At the B3LYP-D4/C-PCM level, the second transition state in the aqueous cleavage of the Si-O bond of Si(NHSiH3)2(OH)-OSiH3 (a cluster model of silicon oxynitride) by HF (3 further explicit waters, etchant at 1 mol/L, associative path; at this point: H transfer) shows a Si–O distance to the leaving group of 1.905 Å and a modulus of the imaginary frequency ωi of 530 cm^-1.
At the ωB97X-D3(BJ) level, the transition structure for the gas-phase addition of Si(CH3)3(OCH3) to the CH2SiH2CH2SiH2 ring to form Si(CH3)3(CH2SiH2CH2SiH2OCH3) (singlet path; second reactant: a molecular model of a carbosilane ring of two Si; surface modeled: a low-k organosilicate) shows an interatomic distance R(Si-O) of the cleaving bond of 1.81 Å, a Si–O Mayer BO (bond being broken) of 0.65, an interatomic distance R(Si-C) of the cleaving bond of 2.38 Å, a Si–C Mayer BO (bond being broken) of 0.44, a length of the developing silicon–carbon bond of 2.49 Å and a Mayer bond order (MBO) of the Si–C bond being formed of 0.39.
According to B3LYP-D4/C-PCM, the third transition state in the aqueous cleavage of the Si-O bond of Si(OSiH3)F2-OSiH3 (a cluster model of SiO2) by two HF (3 further explicit waters, etchant at 1 mol/L, its parts already together, associative path; at this point: Si-O breaks) has a Si–O distance to the leaving group of 2.234 Å and a modulus of the imaginary frequency ωi of 162 cm^-1.
According to B3LYP-D4/C-PCM, the first saddle point along the Si–O bond-breaking path for Si(OH)3-OSiH3 (SiO2 cluster model) + F⁻ in water (6 further explicit waters, etchant at 1 mol/L, associative path; at this point: Si-F forms) has a Si–O distance to the leaving group of 1.658 Å, a modulus of the imaginary frequency ωi of 169 cm^-1, a r(Si–F, forming) of 2.276 Å and an angle between the incoming and leaving groups at the reaction center of 176 °.
At the B3LYP-D4/C-PCM level, the fourth transition state in the aqueous cleavage of the Si-O bond of SiF3-OSi(CH3)3 (a cluster model of a silylated oxide or low-k film) by OH⁻ (3 further explicit waters, etchant at 1 mol/L, associative path; at this point: Si-O breaks) shows a Si–O distance to the leaving group of 2.618 Å and a modulus of the imaginary frequency ωi of 33 cm^-1.
According to B3LYP-D4/C-PCM, the third transition state in the aqueous cleavage of the Si-O bond of Si(OH)3-OGa(OH)2(H2O) (a cluster model of a silicate of Ga) by HF with H3O⁺ (3 further explicit waters, etchant at 1 mol/L, its parts already together, associative path; at this point: 2 H transfers) has a Si–O distance to the leaving group of 1.671 Å and a modulus of the imaginary frequency ωi of 597 cm^-1.
At the B3LYP-D4/C-PCM level, the first transition state in the aqueous cleavage of the Si-O bond of Si(OH)2F-OSiH3 (a cluster model of SiO2) by water (helped by ethylenediamine) (3 further explicit waters, etchant at 1 mol/L, associative path; at this point: Si-O forms and 2 H transfers) shows a Si–O distance to the leaving group of 1.653 Å, a modulus of the imaginary frequency ωi of 407 cm^-1, a r(Si–O, forming) of 2.052 Å and an angle between the incoming and leaving groups at the reaction center of 87 °.
At the B3LYP-D4/C-PCM level, the intermediate (IM) on the aqueous-phase pathway for Si–O bond breaking by HCl in the Si(OSiH3)2F-OSiH3 cluster model of SiO2 (3 further explicit waters, etchant at 1 mol/L, its parts already together, associative path; at this point: adduct) shows a Si–O distance to the leaving group of 1.660 Å, a silicon–chlorine distance in the new bond of 2.407 Å and a ∠(new bond, bond to LG) of 87 °.
At the B3LYP-D4/C-PCM level, the first transition state in the aqueous cleavage of the Si-O bond of Si(OSiH3)3-OH (a cluster model of SiO2) by NH2OH (by its O) (3 further explicit waters, etchant at 1 mol/L, associative path; at this point: Si-O forms) shows a Si–O distance to the leaving group of 1.620 Å, a modulus of the imaginary frequency ωi of 99 cm^-1, a r(Si–O, forming) of 2.446 Å and an angle between the incoming and leaving groups at the reaction center of 82 °.
According to B3LYP-D4/C-PCM, the second intermediate in the aqueous cleavage of the Si-O bond of SiH(OH)2-OSiH3 (a cluster model of hydrogen silsesquioxane) by HF with H3O⁺ (3 further explicit waters, etchant at 1 mol/L, its parts already together, associative path; at this point: adduct) has a Si–O distance to the leaving group of 2.025 Å, a silicon–fluorine distance in the new bond of 1.681 Å and a ∠(new bond, bond to LG) of 179 °.
At the B3LYP-D4/C-PCM level, the second transition state in the aqueous cleavage of the Si-O bond of Si(NH2)3-OSiH3 (a cluster model of silicon oxynitride) by HF with H3O⁺ (3 further explicit waters, etchant at 1 mol/L, its parts already together, associative path; at this point: 2 H transfers) shows a Si–O distance to the leaving group of 1.668 Å and a modulus of the imaginary frequency ωi of 576 cm^-1.
At the B3LYP-D4/C-PCM level, the intermediate in the aqueous cleavage of the Si-O bond of Si(OSiH3)2(OH)-OSiH3 (a cluster model of SiO2) by water (helped by H3PO4) (3 further explicit waters, etchant at 1 mol/L, associative path; at this point: adduct) shows a Si–O distance to the leaving group of 1.644 Å.
At the B3LYP-D4/C-PCM level, the second intermediate in Si–O bond cleavage of SiF3-OSiH3 (SiO2 cluster model) by H3PO4 in water (3 further explicit waters, etchant at 1 mol/L, associative path; at this point: adduct) shows a Si–O distance to the leaving group of 1.741 Å.
At the B3LYP-D4/C-PCM level, the first intermediate in the aqueous cleavage of the Si-O bond of SiF-O at a corner of the cage Si4O6, whose other corners bear H (a cluster model of SiO2) by HF2⁻ (3 further explicit waters, etchant at 1 mol/L, associative path; at this point: adduct) shows a Si–O distance to the leaving group of 1.810 Å.
According to ωB97X-D3(BJ), the transition state of the gas-phase silylation Si(OCH3)4 + Si2H6 → CH3OSi(OCH3)(SiH3)OCH3 + SiH3OCH3 (singlet path) has a length of the developing silicon–oxygen bond of 1.80 Å and a Mayer bond order (MBO) of the Si–O bond being formed of 0.64.
At the B3LYP-D4/C-PCM level, the third transition state in the aqueous cleavage of the Si-O bond of SiF3-OSi(OH)3 (a cluster model of SiO2) by F⁻ (3 further explicit waters, etchant at 1 mol/L, associative path; at this point: 3 H transfers) shows a Si–O distance to the leaving group of 1.823 Å and a modulus of the imaginary frequency ωi of 500 cm^-1.